Calculated properties

| Crystal | Space group | System | Functional | Remark | Result |
|---|---|---|---|---|---|
| AlN | - | Hf_Al–Li_Al, charge -1, atom: Li with 4 N at 1.98 to 2.08 Å, part of the defect | r2SCAN ΔSCF | such values missed their lab check, which had only other elements | Li 1s binding energy minus that of lithium substituting for aluminum in charge state -2 0.62 eV; initial-state Li 1s binding-energy shift with respect to the Li_Al defect with charge -2 0.66 eV; final-state contribution to the Li 1s core-level shift relative to Li on the Al site in charge state -2 -0.04 eV |
| beta-Ga2O3 | C2/m | Ca on Ga's site next to Li on Ga's site, charge -1, on the Ga site with 4 O at 1.84 to 1.87 Å and the Ga site with 6 O at 1.94 to 2.07 Å, atom: Li with 4 O at 1.79 to 1.92 Å, part of the defect | HSE06 ΔSCF on r2SCAN geometries | such values missed their lab check, which had only other elements | Li 1s binding energy minus that of lithium substituting for gallium in charge state -2 0.42 eV |